DFT results

Ag2ZnCl4 (space group Aem2) by PBEsol -> energy difference ΔE with respect to the I-4 ordered configuration 29.58 meV per atom
Rb2O8IBr (space group I-4m2) by PBEsol (remark: without LO-TO splitting) -> highest optical phonon frequency at Γ 860 cm-1
Ag3PS4 (silver orthothiophosphate) (space group Pmn21) by PBEsol -> conduction-band effective mass 0.20 m₀
Sc6CrIr5 (space group Immm) by BLYP -> net magnetization 0.26 μB per atom
TiAu3 (space group Pmmn) by r2SCAN+rVV10 -> density of states within about 0.2 eV of the Fermi energy 0.636 states/eV per atom
NiRuAl3 (space group Cmcm) by HSE06 (remark: doubtful: it includes the strain energy of another functional's geometry) -> energy difference ΔE with respect to the Cmmm ordered configuration 27.67 meV per atom
VMoFe2As4 (space group Pm) by PET-OMat-S (machine-learned potential) -> shear modulus (VRH average) 64.95 GPa, E_VRH 166.7 GPa, ν_VRH 0.283, speed of sound (longitudinal, polycrystalline) 5.298 km/s, transverse wave speed cT in a polycrystalline solid 2.913 km/s, θD^el 390.8 K
C4H8N2OS (space group P21/c), under an applied pressure of 4 GPa by r2SCAN+D3(BJ) (remark: doubtful: the cell may not be fully relaxed; without LO-TO splitting) -> highest optical phonon frequency at Γ 3544 cm-1